- AlMe2Cl adsorbed on chlorinated rutile TiO2(110), with 2.6 terminal Cl and 2.6 bridging Cl per nm², non-dissociative adsorption, θ = 0.87 nm⁻²: r2SCAN+rVV10 (remark: not checked against measurements; depends on the slab's thickness; counts from the monomer, though the vapour can be largely dimers; at best metastable, as a reacted form is lower in r2SCAN+rVV10) adsorption energy (negative if bound) -1.70 eV
- diamond-cubic Ge, Li_Ge defect, charge state -1, 2 unpaired electrons, free-carrier scattering neglected, defect concentration 1 × 10²⁰ cm⁻³: r2SCAN + T-matrix and Boltzmann transport (remark: this method missed its lab check on dopants that give free carriers; leaves out scattering by the defect's spin or reorientation; rough, as its electronic state depends on the k-points; rough, as an atom is too loosely held to be harmonic) κ_lat(200 K) 31.1 W/(m K), κ_lat(400 K) 19.8 W/(m K), κ_lat(600 K) 14.9 W/(m K)
- krypton–tungsten neutral-atom pair in isolation, lowest-energy electronic solution found, classical scattering integral over the repulsive part of the pair potential, energy as E_CM: scalar-relativistic LDA (remark: not checked against measurements) σ_m at 100 eV 5.01 Å², σ_m at 300 eV 3.19 Å², σ_m at 1000 eV 1.79 Å², σ_m at 3000 eV 0.994 Å²
- the aqueous half-reaction [MoOCl2(OH)2(H2O)]⁻ + e⁻ ⇌ [MoCl2(OH)4]²⁻: ωB97M-V/SMD//B3LYP-D4 with no outer waters and a literature proton hydration energy (remark: this method missed its lab check; the method's mean absolute error on like measurements is 0.49 V) standard electrode potential vs SHE -0.66 V
- zincite (ZnO), Mg_Zn–Va_Zn pair, charge -1, spin 1/2, about Cs symmetry, nucleus: Zn with 4 O at 1.96 to 1.98 Å, 3.55 Å from the atom with the most spin: hybrid DFT (HSE06) (remark: the isotropic part lacks core polarization) smallest-magnitude principal value of the ⁶⁷Zn hyperfine tensor -1.55 MHz, intermediate-magnitude principal value of the ⁶⁷Zn hyperfine tensor -1.75 MHz, largest-magnitude principal value of the ⁶⁷Zn hyperfine tensor -1.95 MHz
- amorphous In-Zn-O with In:Zn = 2:1, O atom (bonded to 4 In; 3.32 Å from the defect) at an O vacancy holding two H (charge +2; as one H on metal and a hydroxyl; the missing O was bonded to 2 In and 2 Zn; nearest metals In at 2.0 Å, Zn at 2.1 Å, In at 2.7 Å, Zn at 3.3 Å and Zn at 3.4 Å): HSE06 on r2SCAN geometries (remark: such values missed their lab check; a learned potential made the glass) ¹⁷O QCC (C_Q) -2.43 MHz
- amorphous In-Ga-O with In:Ga = 3:1, In atom (bonded to 5 O; 3.71 Å from the defect) at an O vacancy (charge 0; the missing O was bonded to 1 In and 2 Ga; nearest metals Ga at 2.0 Å, In at 2.0 Å, Ga at 2.7 Å, Ga at 3.2 Å and In at 3.5 Å): LAK on r2SCAN geometries (remark: such values missed their lab check, which had only other elements; a learned potential made the glass) ¹¹⁵In C_Q 299 MHz
- wurtzite GaN with Ca on 12.5% of the cation sites and Sn on 12.5% of the cation sites, stress-free, one quasi-random Ga36Ca6Sn6N48 cell: hybrid DFT (HSE06) (remark: this method missed its lab check) calculated electronic band gap (counting any defect levels) 1.68 eV
- gas-phase reaction e + B(SiH3)3 → SiH3⁺ + B(SiH3)2 + 2e: PBE0-D3(BJ)//ωB97X-D3(BJ) (remark: not checked against measurements) thermodynamic threshold (T = 0 K) 11.63 eV
- adsorbate-free, TiO2-terminated (001) slab of tetragonal SrTiO3, etch step CF4(g) → CF2 (on 1 O) + 2 F (each on 1 Ti) (CF4 breaking its C-F bond), cell area 1.21 nm²: RPBE//r2SCAN+rVV10 (remark: not checked against measurements) intrinsic barrier from the adsorbed state 2.42 eV, ΔE_TS (relative to the separated reactants) 2.61 eV, reverse reaction barrier 3.87 eV, overall barrier height, max(E_j − E_i) for state j after state i 2.61 eV
- single Rh adatom at an A-type step on Rh(111) with 50% Cu in the edge row, at every other site: DFT (PBEsol) (remark: the same calculation in r2SCAN+rVV10 missed its lab check on barriers; the added element's arrangement is assumed) activation energy for adatom hopping on the upper terrace 0.191 eV, migration barrier along the step bottom, by hopping 0.892 eV, hopping barrier for interlayer transport down the step, measured from the upper-edge site 1.021 eV, saddle-point energy for hopping down the step relative to the terrace-diffusion saddle point 0.878 eV, exchange barrier for interlayer transport down the step, measured from the upper-edge site 0.371 eV, excess energy of the exchange-descent transition state over the terrace-diffusion transition state 0.228 eV
- Al3Sc (space group Pm-3m, no. 221), Mo substituting for Sc at the (111) antiphase boundary, fault vector 1/2[1-10]: RPBE on rescaled r2SCAN geometries (VASP) (remark: not checked against measurements; the reference site may not be converged) ΔE_seg (site adjacent to the fault plane, nearest position, negative = segregation favored) -0.720 eV
- the gas-phase dissociative electron attachment e⁻ + SnClBr2 → SnBr2⁻ + Cl: CCSD(T)//ωB97X-D3(BJ) (remark: not checked against measurements) thermodynamic threshold (T = 0 K) 0.15 eV
- the Σ85 (760)[001] symmetric tilt grain boundary in fcc Al: PBEsol + Landauer transport (remark: the same calculation in r2SCAN missed its lab check) specific resistance 0.201 fΩ m², mean electron reflectivity 22.6 %, areal Landauer conductance 1.124 ×10¹⁵ S/m²
- splitting by F⁻, with water as the solvent, of the Zr–N bond in the Zr(OH)3-NH2 cluster used to model the oxidised surface of a nitride of zirconium, 3 additional explicit waters, etchant concentration 1 mol/L, via initial coordination of the entering group to the metal: ωB97M-V/SMD//B3LYP-D4 (remark: this method missed its lab check; the metal has fewer neighbors than in many solids, so may react far more easily than its film; the metal may hold too few waters; ωB97M-V's barriers on metals are below measured ones) activation free energy at 25 °C (largest rise from the reactants or any earlier minimum) 39.1 kJ/mol, base-10 logarithm of the per-bond Eyring rate in s⁻¹ at 25 °C and an etchant concentration of 1 mol L⁻¹ 5.9
- bare Si0.5Ge0.5(100), with buckled dimers (p(2×2)) versus amorphous SiO2 with 4.1 OH per nm², initial uptake of BCl3 with no inhibitor, precursor partial pressure 10 Pa: transition-state theory on optB88-vdW//r2SCAN+rVV10 (no better than guessing on published processes) (remark: r2SCAN+rVV10 missed its lab check on sticking probabilities; first steps on ideal surfaces, not a film's selectivity; one patch of a glass that a learned potential made; the limits are for a further step that takes 1 s or no time; the slab has a lower form; this approach missed its lab check on selectivity; uptake on bare SiGe may be too high) lower limit of [log10 R_uptake(bare SiGe) − log10 R_uptake(SiO2)] at 400 °C -2.9, lower limit of [log10 R_uptake(bare SiGe) − log10 R_uptake(SiO2)] at 500 °C -4.0, lower limit of [log10 R_uptake(bare SiGe) − log10 R_uptake(SiO2)] at 600 °C -4.9, upper limit of log10 S at 400 °C (S = uptake rate on bare SiGe divided by that on SiO2) 0.8, upper limit of log10 S at 500 °C (S = uptake rate on bare SiGe divided by that on SiO2) 1.2, upper limit of log10 S at 600 °C (S = uptake rate on bare SiGe divided by that on SiO2) 1.5
- strontium–rhenium neutral-atom pair in isolation, lowest unrestricted SCF solution located: scalar-relativistic r2SCAN 2M_S at R = 0.8 Å 1, 2M_S at R = 0.9 Å 1, 2M_S at R = 1 Å 1, 2M_S at R = 1.1 Å 1, 2M_S at R = 1.2 Å 1, 2M_S at R = 1.3 Å 1
- Ca-doped tetragonal (P42/nmc) ZrO2 with Ca on 6.25% of cation sites and compensating vacancies on 3.12% of O sites, ε_xx = ε_yy = +2% referred to the polar phase's (111) plane, this phase's own lowest-energy orientation, one SQS realization, Zr30Ca2O62: HSE06 on r2SCAN+rVV10 geometries (remark: not checked against measurements; the tetragonal cell is distorted, and is tetragonal only on average) calculated electronic band gap (counting any defect levels) 5.50 eV
- reaction Ru(PhEt)(chd)* → Ru(chd)* + PhEt* on Ru(10-15), PhEt: ethylbenzene, chd: 1,3-cyclohexadiene: r2SCAN+rVV10//rev-vdW-DF2 (remark: the same calculation in rev-vdW-DF2 missed its lab check; the barrier may be too low, as DFT didn't follow the whole path) transition-state energy relative to the gas-phase reactant -6.05 eV
- reaction Cu(P(CH3)3)(acac)(g) + 3 AlH3(N(CH3)3)(g) → CuAl2(s) + AlH2(acac)(g) + 3 N(CH3)3(g) + P(CH3)3(g) + 7/2 H2(g), acac: acetylacetonate: rev-vdW-DF2 (remark: this method missed its lab check, putting depositions too far uphill) electronic contribution to the reaction energy -1.87 eV, reaction free energy at 200 °C with each gas at 1 bar -4.70 eV, reaction free energy at 300 °C with each gas at 1 bar -5.24 eV, reaction free energy at 400 °C with each gas at 1 bar -5.78 eV
- gas-phase reaction e + CHBrI → CBrI + H⁺ + 2e: PBE0-D3(BJ)//ωB97X-D3(BJ) (remark: not checked against measurements) thermodynamic threshold (T = 0 K) 17.53 eV
- β-Si3N4, B_Si–Si_N pair, charge +2, on the N site with 3 Si at 1.73 Å, atom: B with 3 N at 1.44 to 1.58 Å, part of the defect: HSE06 ΔSCF on r2SCAN geometries (remark: such values missed their lab check, which had only other elements) B 1s core-level shift with respect to B_Si in the -1 charge state 2.02 eV
- wurtzite GaN (space group P63mc), Cr on Ga's site, in its lowest form at each charge: hybrid DFT (HSE06) (remark: not checked against measurements) (0/+) level relative to the valence band maximum 2.04 eV, pressure coefficient of the (+1/0) charge transition level with respect to the valence band edge 12 meV/GPa, rate of change with pressure of E_C − E_T for the (+1/0) level 26 meV/GPa
- α-cristobalite SiO2(101) (4.9 single silanols nm⁻²) following replacement of 3.7 OH nm⁻² by F, cell area 1.63 nm²: r2SCAN+rVV10 broken backbonds per supercell 0.0
- SiCl2SiCl3* → SiCl3* + SiCl2* on TiSi(210) (Si-term., b < c < a): rev-vdW-DF2 (remark: not checked against measurements) reaction energy relative to isolated adsorbed species, without coadsorbate interactions -0.59 eV
- ethylbenzene-covered Mo(321), 1.67 nm² cell, PhEt: ethylbenzene: rev-vdW-DF2 Φ(θ = 0.6 nm⁻²) 4.01 eV, mean net charge per adsorbate from Bader analysis, coverage 0.6 per nm² -1.05 e, Φ(θ = 1.2 nm⁻²) 3.60 eV, mean net charge per adsorbate from Bader analysis, coverage 1.2 per nm² -1.13 e, Φ(θ = 1.8 nm⁻²) 3.42 eV, mean net charge per adsorbate from Bader analysis, coverage 1.8 per nm² -1.16 e
- bare TiN(100), reaction [C4H9S]* + Zr(NMe2)4 → NMe2* + [C4H9S]Zr(NMe2)3 (Zr(NMe2)4 = tetrakis(dimethylamido)zirconium) at a full inhibitor layer of butanethiol (bound by BuSH → C4H9S* + ½ H2; 5.6 per nm²), less one molecule per cell,, 1.78 nm² cell, gas at 10 Pa: transition-state theory on r2SCAN+rVV10 (remark: not checked against measurements; a higher saddle may lie on the way; from a constrained structure, not a true saddle; its electronic state is in doubt; other bonds change too; the reference layer relaxed to a lower form; with estimated vibrations) log10 of the site-normalized net reaction rate in s⁻¹ at 150 °C, with competing channels neglected -36.7, log10 of the site-normalized net reaction rate in s⁻¹ at 250 °C, with competing channels neglected -31.2, log10 of the site-normalized net reaction rate in s⁻¹ at 350 °C, with competing channels neglected -27.4
- hydroxylated α-Al2O3(0001), with 15.3 bridging OH per nm², surface Al atom (bonded to 5 O, and to F of the adsorbate; 1.3 Å below the adsorbate-free surface's top heavy atom; one of 2 alike) beside reacted SnF4 (split into F3HOSn (with OH from the slab, on O) and F (on Al)), coverage 0.73 per nm²: r2SCAN ΔSCF on r2SCAN+rVV10 geometries (remark: its lab check passed, but had no case like this; its calibration, in a metal, may not carry over; other products may be lower) BE(Al 2p3/2) relative to E_vac of the surface prior to adsorption (single-line experimental calibration) 77.96 eV
- gas-phase dissociative electron attachment e⁻ + Ru(allyl)Br(CO)3 → Ru(allyl)(CO)3 + Br⁻: ωB97M-V//ωB97X-D3(BJ) (remark: not checked against measurements) thermodynamic threshold (T = 0 K) -0.27 eV
- cubic diamond (C), H_i defect, charge 0, spin 1/2, about D3d symmetry, nucleus: C with 4 C at 1.52 to 1.54 Å, 3.68 Å from the atom with the most spin, mean of 6 alike: r2SCAN on HSE06 geometries (remark: in a test radical the isotropic part was over 25% off the all-electron value) isotropic ¹³C hyperfine coupling constant 9.56 MHz, axial component b of the carbon-13 hyperfine tensor (A∥ = a + 2b) 0.91 MHz
- gas-phase reaction e + HNO → NO + H⁺ + 2e: B2GP-PLYP-D3(BJ)//ωB97X-D3(BJ) (remark: not checked against measurements) thermodynamic threshold (T = 0 K) 15.41 eV
- amorphous phase of InGaZnO4 (270 K/ps quench), In atom (bonded to 5 O; 2.48 Å from the defect) at an O vacancy holding one H (charge +1; as H on metal; the missing O was bonded to 1 In and 2 Ga; nearest metals Ga at 1.8 Å, Ga at 2.0 Å, In at 2.5 Å, In at 3.2 Å and Zn at 3.2 Å): LAK on r2SCAN geometries (remark: such values missed their lab check, which had only other elements; a learned potential made the glass; includes a lasting rearrangement of the glass) ¹¹⁵In C_Q -319 MHz